First-principles data

BEEF-vdW run on Ag1 Ga1 Zn2 [P4/mmm, No. 123], Co on the Zn site, 1/16 substitution (remark: doubtful: the k-mesh, or the interpolation on it, may be too coarse) finished: density of states within about 0.4 eV of the Fermi energy = 0.276 states/eV per atom
DFT-r2SCAN run on In1 La1 Zn2 [Pmma, No. 51], Ge on the In site, 1/8 substitution finished: density of states within about 0.4 eV of the Fermi energy = 0.430 states/eV per atom
DFT-r2SCAN run on Ni5 Pd1 Se8 [F-43m, No. 216] finished: density of states within about 0.4 eV of the Fermi energy = 0.578 states/eV per atom
rev-vdW-DF2 run on NbSn3S8 [P3m1], I substituting for S (site 3 of 8), 1 in 24 finished: density of states within about 0.4 eV of the Fermi energy = 0.302 states/eV per atom
MS-PBEl run on Ba2 Mg1 O1 Sr1 [P4/mmm, No. 123], Ca on the Ba site, 1/12 substitution finished: density of states within about 0.4 eV of the Fermi energy = 0.731 states/eV per atom
HISS run on Zr4SnSe5Te5 [P3m1], neutral Se vacancy (site 2 of 5), 45-atom cell finished: density of states within about 0.4 eV of the Fermi energy = 0.225 states/eV per atom
DFT-HSE06 run on Ge1 Hf1 Ta1 [I4/mmm, No. 139], Pb on the Ge site, 1/10 substitution finished: density of states within about 0.4 eV of the Fermi energy = 0.347 states/eV per atom
BEEF-vdW run on Al1 Mo1 O8 Sr4 [Cmmm, No. 65], neutral vacant O site (next to 1 Al), 28-site supercell finished: density of states within about 0.4 eV of the Fermi energy = 0.235 states/eV per atom, spin polarization around the Fermi energy = 96.59 %, cell spin magnetic moment = 4 μB
HISS run on Cu4 La1 Pd8 [C2/m, No. 12], Cd on the Pd site (12-fold site), 1/16 substitution finished: density of states within about 0.4 eV of the Fermi energy = 0.214 states/eV per atom
DFT-PBEsol run on B1 Ir6 Zr2 [P4/mmm, No. 123], Sc on the Zr site, 1/8 substitution finished: density of states within about 0.4 eV of the Fermi energy = 0.386 states/eV per atom
DFT-r2SCAN run on Cd1 La1 Mg5 Y1 [P4/mmm, No. 123] finished: density of states within about 0.4 eV of the Fermi energy = 0.416 states/eV per atom, Hill-averaged shear modulus GH = 28.28 GPa, E_VRH = 69.34 GPa, c11 = 86.77 GPa, c12 = 9.31 GPa, c13 = 30.66 GPa
BEEF-vdW run on Au3 Ga1 Mg4 [P4/mmm, No. 123], Zn on the Ga site, 1/4 substitution (remark: doubtful) finished: density of states within about 0.4 eV of the Fermi energy = 0.264 states/eV per atom
r²SCAN+rVV10 run on Hf3TaRu4 [P4/mmm], Zr substituting for Hf (site 2 of 2), 1 in 12 finished: density of states within about 0.4 eV of the Fermi energy = 0.570 states/eV per atom
vdW-DF3-opt1 run on La2RhPt3Si4 [P-4m2] (remark: doubtful: the average over energy may be far from the value at the Fermi level itself, and can even change the other way) finished: density of states within about 0.4 eV of the Fermi energy = 0.530 states/eV per atom
DFT-r2SCAN run on Ba2 Ge1 Te5 [Cm, No. 8], neutral vacant Ge site, 32-site supercell finished: density of states within about 0.4 eV of the Fermi energy = 0.183 states/eV per atom
r²SCAN+SOC run on Cu2 Ga1 Ge1 La1 [I4mm, No. 107] finished: density of states within about 0.4 eV of the Fermi energy = 0.368 states/eV per atom
vdW-DF-cx run on Ag1 Au3 La4 [Pm, No. 6] finished: density of states within about 0.4 eV of the Fermi energy = 0.908 states/eV per atom
DFT-HSE06 run on B1 Se4 Y5 [I4/m, No. 87], neutral vacant Y site (next to 2 B and 4 Se), 40-site supercell finished: density of states within about 0.4 eV of the Fermi energy = 0.238 states/eV per atom
DFT-r2SCAN run on Nb5Cu4Si4 [I4/m] finished: density of states within about 0.4 eV of the Fermi energy = 0.315 states/eV per atom
DFT-r2SCAN run on A15 Nb3Ge, Co on the Ge site, 1/8 substitution finished: density of states within about 0.4 eV of the Fermi energy = 1.001 states/eV per atom
SOGGA run on Cu3 Rh1 Zr4 [R-3m, No. 166], Pt on the Rh site, 1/4 substitution finished: density of states within about 0.4 eV of the Fermi energy = 0.892 states/eV per atom
AM05 run on Ni4In3Bi3 [Pm], Mn substituting for Ni (site 3 of 4), 12.5% Mn finished: density of states within about 0.4 eV of the Fermi energy = 0.630 states/eV per atom, spin polarization around the Fermi energy = -8.11 %, cell spin magnetic moment = 3.413 μB, largest local magnetic moment (spin contribution) = 3.511 μB
DFT (LDA) run on Ga1 Mg1 Sc1 [P31m, No. 157], neutral vacant Ga site (next to 6 Mg and 3 Sc), 27-site supercell finished: density of states within about 0.4 eV of the Fermi energy = 0.535 states/eV per atom
DFT-PBEsol run on As5 Ga1 In6 N2 [Cm, No. 8], Ti on the In site (site 2 of 6), 1/18 substitution (remark: doubtful: it relaxed to a cell whose proportions differ from the given one's by over 8%) finished: density of states within about 0.4 eV of the Fermi energy = 0.169 states/eV per atom, spin polarization around the Fermi energy = 7.09 %, cell spin magnetic moment = 0.194 μB, largest local magnetic moment (spin contribution) = 0.146 μB
DFT-PBEsol run on Mg1 O1 Sc2 Y1 [P4/mmm, No. 123], neutral Mg antisite on the Y site, 30-site supercell finished: density of states within about 0.4 eV of the Fermi energy = 0.778 states/eV per atom
DFT-r2SCAN run on K3 Nb2 O9 Ti1 [P-3m1, No. 164], neutral vacant K site (site 1 of 2), 30-site supercell finished: density of states within about 0.4 eV of the Fermi energy = 0.454 states/eV per atom
r²SCAN+rVV10 run on HfCoAl2 [P4/mmm], neutral B interstitial, 32-atom cell finished: density of states within about 0.4 eV of the Fermi energy = 0.477 states/eV per atom, largest local magnetic moment (spin contribution) = 0.818 μB
r²SCAN+D3(BJ)-ATM+SOC run on Al2 Sc9 Zr1 [P4/mmm, No. 123], Ga on the Al site, 1/4 substitution finished: density of states within about 0.4 eV of the Fermi energy = 1.238 states/eV per atom
v2-sregTM run on S1 Sc2 Te1 [P6_3/mmc, No. 194] finished: density of states within about 0.4 eV of the Fermi energy = 0.410 states/eV per atom
DFT-HSE06 run on TaMoCo3Al7 [P1], Pb substituting for Al (next to 10 Al, 1 Mo and 1 Ta), 1 in 21 finished: density of states within about 0.4 eV of the Fermi energy = 0.415 states/eV per atom
DFT-r2SCAN run on Ga8 Ru3 Y3 [C2/m, No. 12], Sc on the Y site (16-fold site), 1/6 substitution finished: density of states within about 0.4 eV of the Fermi energy = 0.491 states/eV per atom
r²SCAN+rVV10 run on Nb4 Sn3 [I4/mmm, No. 139], Ga on the Sn site (14-fold site), 1/15 substitution finished: density of states within about 0.4 eV of the Fermi energy = 0.535 states/eV per atom